Simulation summary

Within r²SCAN, TaW3 in Cmcm is found to have an a-axis length of 6.395 Å, a b lattice parameter of 9.045 Å, a c lattice constant of 4.515 Å, a density of 18.63 g/cm3 and a mean nearest-neighbour (NN) spacing of 2.759 Å.